HSE06 on r2SCAN geometries run on amorphous InGaZnO4 (cooled at 3 K/ps), O atom (bonded to 1 In and 2 Ga; 2.95 Å from the defect) at an O vacancy holding one H (charge +1; as H on metal; the missing O was bonded to 1 In, 1 Ga and 1 Zn; nearest metals Ga at 1.9 Å, Zn at 1.9 Å, In at 2.2 Å, Ga at 3.5 Å and Ga at 3.5 Å) (remark: such values missed their lab check; a learned potential made the glass) finished: C_Q(¹⁷O) = 5.88 MHz
LAK on r2SCAN geometries run on amorphous In-Ga-Zn-O (In:Ga:Zn = 5:1:3), O atom (bonded to 1 In, 1 Ga and 2 Zn; 3.28 Å from the defect) at an O vacancy holding two H (charge 0; as two H on metals; the missing O was bonded to 2 In and 2 Zn; nearest metals In at 2.1 Å, Zn at 2.3 Å, In at 2.4 Å, Zn at 2.6 Å and Zn at 3.7 Å) (remark: such values missed their lab check; a learned potential made the glass) finished: C_Q(¹⁷O) = -3.31 MHz
LAK on r2SCAN geometries run on amorphous indium zinc oxide with an atomic In:Zn ratio of 1:1, O atom (bonded to 3 In and 1 Zn at 1.90 to 2.28 Å), quenched, defect-free, sample ID 5 (remark: such values missed their lab check; a learned potential made the glass) finished: C_Q(¹⁷O) = -2.08 MHz
r2SCAN with semicore states run on amorphous indium gallium oxide with an atomic In:Ga ratio of 3:1, O atom (bonded to 3 In and 1 Ga at 1.87 to 2.38 Å), quenched, defect-free, sample ID 5 (remark: such values missed their lab check; a learned potential made the glass) finished: C_Q(¹⁷O) = 2.56 MHz
LAK on r2SCAN geometries run on amorphous indium gallium oxide with an atomic In:Ga ratio of 1:5, O atom (bonded to 4 Ga; 3.01 Å from the defect) at interstitial H (charge +1; as a hydroxyl; nearest metals Ga at 2.4 Å, Ga at 2.5 Å, Ga at 2.9 Å, In at 3.0 Å and Ga at 3.1 Å) (remark: such values missed their lab check; a learned potential made the glass; includes a lasting rearrangement of the glass; the sign means little, as η is near 1) finished: C_Q(¹⁷O) = -2.73 MHz
r2SCAN run on amorphous indium gallium oxide with an atomic In:Ga ratio of 2:1, O atom (bonded to 3 In and 1 Ga; 3.89 Å from the defect) at interstitial H (charge +1; as a hydroxyl; nearest metals Ga at 2.2 Å, Ga at 2.5 Å, In at 2.7 Å, In at 2.8 Å and Ga at 2.8 Å) (remark: such values missed their lab check; a learned potential made the glass) finished: C_Q(¹⁷O) = -3.59 MHz, asymmetry parameter of the nuclear quadrupole interaction = 0.64
r2SCAN run on amorphous gallium zinc oxide with an atomic Ga:Zn ratio of 5:1, O atom (bonded to 3 Ga; 2.59 Å from the defect) at interstitial H (charge -1; as H on metal; nearest metals Ga at 1.6 Å, Ga at 1.7 Å, Ga at 2.8 Å, Ga at 3.0 Å and Ga at 3.1 Å) (remark: such values missed their lab check; a learned potential made the glass; usually not the lowest form at this charge) finished: C_Q(¹⁷O) = 4.65 MHz, asymmetry parameter of the nuclear quadrupole interaction = 0.68
r2SCAN with semicore states run on amorphous In-Ga-Zn-O (In:Ga:Zn = 2:3:1), O atom (bonded to 2 In and 1 Zn at 1.88 to 2.16 Å), quenched, defect-free, sample ID 5 (remark: such values missed their lab check; a learned potential made the glass) finished: C_Q(¹⁷O) = 2.68 MHz